DFT results

Calculations on loss of one H atom from adsorbed CH3CH(CH3)NCHCH3 to the surface, forming CH3CH(CH3)NCCH3* and H*, on Al-terminated Ni2Al3(10-11) with rev-vdW-DF2 (remark: this method missed its lab check) yield an E_a from the adsorbed reactant of 0.51 eV and an apparent activation energy relative to the gas-phase reactant of -1.73 eV.
With rev-vdW-DF2, we obtain for CH3OH* → CH3* + OH* on ruthenium(0001) with a preadsorbed cymene layer of 0.6 molecules per nm² (1.59 nm² cell, cymene: p-cymene) (remark: this method missed its lab check on clean surfaces' barriers) an E_a from the adsorbed reactant of 1.82 eV, a reverse activation energy relative to the separately adsorbed products of 2.68 eV and an apparent activation energy relative to the gas-phase reactant of 1.14 eV.
With RPBE//rev-vdW-DF2, we obtain for the reaction SiHCl3* → SiHCl2* + Cl* on Ru/Si-terminated CsCl-type RuSi(110) precovered with 12.3 O per nm² (0.97 nm² cell) (remark: the surface itself rearranges; the layer rearranges into a lower form than its reference; the layer has a lower arrangement that the search missed; the barrier may be too high, as the path starts above the reactants' lowest state; counts from the reactant's rearranged layer; the top may be too high, as its layer is in a higher form than the reactant's; the search may have missed a lower arrangement of the layer; may include a further rebuilding of the surface; the reactant is unbound in this method, so this means little) an E_a from the adsorbed reactant of 3.71 eV.
With r2SCAN+rVV10//rev-vdW-DF2, we obtain for the dissociation of adsorbed WBr into adsorbed W and Br on the Si-terminated (112) surface of tetragonal WSi2 precovered with 14.5 Si per nm² (1.24 nm² cell) (remark: the same calculation in rev-vdW-DF2 missed its lab check on clean surfaces' barriers; the surface itself rearranges; the layer rearranges into a lower form than its reference; the barrier may be too high, as the path starts above the reactants' lowest state; the search may have missed a lower arrangement of the layer) an E_a from the adsorbed reactant of 0.67 eV.
With RPBE//rev-vdW-DF2, we obtain for the reaction Rh(acac)(cod)* → Rh(cyclo[CCH2CH2CHCHCH2CH2CH])(acac)* + H* on Rh(211) precovered with 5.6 CH3 per nm² (1.78 nm² cell, acac: acetylacetonate, cod: 1,5-cyclooctadiene) (remark: the reactant is unbound in this method, so this means little) an E_a from the adsorbed reactant of 0.11 eV.
With optB88-vdW//rev-vdW-DF2, we obtain for Al(CH3)2Cl2* → Al(CH3)2Cl* + Cl* over the clean Al-terminated D023-ZrAl3(110) surface (remark: the same calculation in rev-vdW-DF2 missed its lab check) an E_a from the adsorbed reactant of 0.49 eV.
With optB88-vdW//rev-vdW-DF2, we obtain for the reaction Al(N(CH3)2)(dmap)* → Al(N(CH3)2)* + dmap* on Al/Cu-terminated θ-CuAl2(101) (dmap: 1-dimethylamino-2-propoxide) (remark: the same calculation in rev-vdW-DF2 missed its lab check; DFT didn't follow the whole path) an E_a from the adsorbed reactant of 1.46 eV.
Calculations on the reaction Al(CH3)2Cl* → Al(CH3)Cl* + CH3* on Al/Sc-terminated Al3Sc(111) precovered with 2.5 Me-amd per nm² (2.03 nm² cell, Me-amd: N,N'-dimethylacetamidinate) with optB88-vdW//rev-vdW-DF2 (remark: the same calculation in rev-vdW-DF2 missed its lab check on clean surfaces' barriers; the layer rearranges into a higher form than its reference, and a lower one may exist) yield an E_a from the adsorbed reactant of 0.77 eV and an apparent activation energy relative to the gas-phase reactant of -0.59 eV.